## the gas-phase ion-pair formation e⁻ + AlMe2(tBu) → AlMe2⁻ + tBu⁺ + e⁻
PBE0-D3(BJ)//ωB97X-D3(BJ) results
remark: not checked against measurements
thermochemical reaction threshold ΔE(0 K): 8.70 eV

## coherent, periodic multilayer of rock-salt-type MgO and BeO with layers parallel to (110), 3 and 1 cation planes in turn, stress-free, space group Pm, pseudocubic axes a ≤ b, single domain at 0 K and fixed strain
r2SCAN+rVV10 with PBEsol's Born charges and ε∞ results
remark: not checked against measurements; r2SCAN+rVV10 misses the rise in permittivity seen in real (Be,Mg)O films
smallest eigenvalue of the static dielectric tensor: 8.09
middle eigenvalue of ε_static: 8.59
static relative permittivity ε_r (maximum principal value): 10.4

## polar orthorhombic (Pca21) Hf0.5Zr0.5O2 with Mg on 3.12% of the cation sites and W on 3.12% of the cation sites, stress-free, one quasi-random Hf15Zr15MgWO64 cell
LDA results
remark: not checked against measurements
average ion-clamped dielectric constant ε_∞: 5.38

## amorphous Ta2O5 with 4.7 OH/nm², reaction C3H9OSi* + H* → C3H10OSi at a full inhibitor layer of (dimethylamino)trimethylsilane (bound by SiMe3(NMe2) + H* → SiC3H9* + C2H7N; 3.9 per nm²), 1.27 nm² periodic slab model
transition-state theory on HSE06-D3(BJ)//r2SCAN+rVV10 results
remark: r2SCAN+rVV10 missed its lab check on layers' densities and losses; one patch of a glass that a learned potential made; the loss may only thin the layer; the slab has a lower form
log10 of the site-normalised net rate (s⁻¹) at 150 °C, parallel reactions not considered: -1.2
log10 of the site-normalised net rate (s⁻¹) at 250 °C, parallel reactions not considered: 1.5
log10 of the site-normalised net rate (s⁻¹) at 350 °C, parallel reactions not considered: 3.3
log10 of the site-normalised net rate (s⁻¹) at 450 °C, parallel reactions not considered: 4.6

## gas-phase reaction ZnMe2 + NH3 → ZnMe(NH2) + CH4
transition-state theory on r2SCAN-D4//PBE0-D3(BJ) results
remark: not checked against measurements; the barrier from the reactants' complex may be much higher
lg(k′/s⁻¹) at 200 °C and 100 Pa coreactant partial pressure, pseudo-first-order: -7.3
lg(k′/s⁻¹) at 300 °C and 100 Pa coreactant partial pressure, pseudo-first-order: -5.3
lg(k′/s⁻¹) at 400 °C and 100 Pa coreactant partial pressure, pseudo-first-order: -3.9

## C (Fd-3m, #227), substitutional Cu impurity, charge -2, spin 1/2, about Cs symmetry, nucleus: C with 4 C at 1.53 to 1.55 Å, 3.97 Å from the atom with the most spin
r2SCAN on HSE06 geometries results
Voronoi atomic spin population ρ: 0.022 electrons

## P substituting for In near the interface of HfO2 with In-terminated InP(001), 3.6 Å into the InP from interface 1, the upper cation-terminated (001) face of InP against HfO2, at a site bonded to 4 P
HSE results
remark: one site in one model
net spin magnetic moment in charge state 0: 0.00 μB
distance from the P atom to its nearest bonded neighbour, P, charge state 0: 2.264 Å
intrinsic atomic orbital charge, P atom, q = 0: 0.18 e

## diamond cubic Si, Zn–B complex (Zn_Si–B_Si), charge 0, spin 1/2, about Cs symmetry, nucleus: Si with 3 Si at 2.33 to 2.36 Å and 1 Zn at 2.34 Å, 4.02 Å from the atom with the most spin
PBEsol on HSE06 geometries results
remark: the ground state is unsure; probably depends on the cell's size; rough, as it's sensitive to the k-mesh; the isotropic part lacks core polarization
isotropic hyperfine constant a(²⁹Si): 6.76 MHz
anisotropic ²⁹Si hyperfine constant b (A∥ = a + 2b): -1.45 MHz

## pristine Ru(0001), HfCl4 adsorbed on a full inhibitor layer of butanal (bound by butanal → C4H7O* + ½ H2; 3.8 per nm²), less one molecule per cell,, 1.57 nm² periodic slab model
transition-state theory on optB88-vdW//r2SCAN+rVV10 results
remark: not checked against measurements; the inhibitors move aside, over an unknown barrier; with estimated vibrations
Arrhenius E_a for molecular desorption at 250 °C: 2.03 eV
log10 of the molecular desorption rate constant in s⁻¹ at 150 °C: -6.6
log10 of the molecular desorption rate constant in s⁻¹ at 250 °C: -1.9
log10 of the molecular desorption rate constant in s⁻¹ at 350 °C: 1.2

## the aqueous cleavage of the Si-Ge bond of SiH(GeH3)2-GeH3 (a cluster model of SiGe) by HF2⁻, 3 further explicit waters, etchant at 1 mol/L, associative path
ωB97M-V/SMD//B3LYP-D4 results
remark: this method missed its lab check
Gibbs free energy of the reactant complex relative to the separated reactants at 25 °C: 28.3 kJ/mol
free energy of activation from the separated reactants to the first transition state at 25 °C (Si–F bond formation with 2 hydrogen transfers): 72.6 kJ/mol
G_rel of the 1st intermediate (adduct, T = 25 °C, referenced to separated reactants): 59.4 kJ/mol
Gibbs free energy change at 25 °C from the separated reactants to the second intermediate, with the bond broken and a new group bonded to the central atom: 81.1 kJ/mol
free energy of the third transition state (Si–F bond forming, hydrogen transfer) with respect to the isolated reactants at 25 °C: 87.2 kJ/mol
G(Int3) − G(separated reactants) at 25 °C (Int3: bond cleaved, new group on the centre): 83.2 kJ/mol

## isolated Te⁰–Pb⁰ atom pair, lowest state found, repulsive part of V(R), classical collision of moving Te with stationary Pb, lab-frame projectile energy
scalar-relativistic r2SCAN results
remark: not checked against measurements
stopping cross section due to elastic nuclear collisions at 162 eV: 463 eV Å²
stopping cross section due to elastic nuclear collisions at 485 eV: 919 eV Å²
stopping cross section due to elastic nuclear collisions at 1616 eV: 1790 eV Å²
stopping cross section due to elastic nuclear collisions at 4847 eV: 2990 eV Å²

## acid hydrolysis of the Sn–O bond in the SnO2 cluster model Sn(OH)3-OSn(OH)3 by aqueous H3O⁺, extra explicit H2O: 6, etchant: 1 mol/L, reaction type: hydrolysis
ωB97M-V/SMD//B3LYP-D4 results
remark: this method missed its lab check; the metal has fewer neighbors than in many solids, so may react far more easily than its film; the metal may hold too few waters; ωB97M-V's barriers on metals are below measured ones; forms with a further bridge, which can be much lower, were left out
Gibbs energy of activation at 25 °C taken as the largest increase from the reactants or any preceding minimum: 42.6 kJ/mol
log10 of the pseudo-first-order Eyring rate constant per bond in s⁻¹ at 25 °C and 1 mol/L etchant: 5.3

## bare W(110), reaction MoCl5 → MoCl4* + Cl* at a full inhibitor layer of N,N-dimethylaniline (bound by PhNMe2 → C8H10N* + ½ H2; 2.0 per nm²), less one molecule per cell,, 1.48 nm² cell
r2SCAN+rVV10 results
r‡(Mo–Cl) for the reacting atoms: 3.18 Å
r‡(Mo–W) for the reacting atoms: 3.11 Å
r‡(Cl–W) for the reacting atoms: 3.31 Å

## water-solvated [MoF5(H2O)] complex, octahedral, S = 1/2
ωB97M-V/SMD//B3LYP-D4 with no outer waters results
lowest Mo–F bond order (Wiberg): 0.68
max Wiberg BO for Mo–F bonds: 0.80
Mo–O(H2O) WBI: 0.39

## a-HfO2 on a-SiO2, Hf atom (bonded to 6 O at 1.92 to 2.63 Å; 1.7 Å into the amorphous HfO2 from the interface) in a stack
HSE06 ΔSCF results
remark: atoms' shifts narrowly missed their lab check; one small model of the interface; the frozen core made Hf's shifts 21% too large in test molecules
Hf 4f binding energy shift relative to the average inside the amorphous HfO2: 0.18 eV

## vacant O site near the interface of orthorhombic-phase Hf0.5Zr0.5O2(100) on amorphous SiO2, 0.7 Å into the orthorhombic Hf0.5Zr0.5O2 from interface 1, total charge +1, reaction: H in the O vacancy → the vacancy + H on a nearby anion
HSE06 + transition-state theory with a kT/h prefactor results
remark: one path at one site in one model; not checked against measurements
decadic logarithm of the forward rate constant in 1/s, corrected for zero-point energy, at 125 °C: -25.3
decadic logarithm of the forward rate constant in 1/s, corrected for zero-point energy, at 400 °C: -9.5
log10 of the ZPE-corrected reverse rate constant in s⁻¹ at 125 °C: 8.6
log10 of the ZPE-corrected reverse rate constant in s⁻¹ at 400 °C: 10.6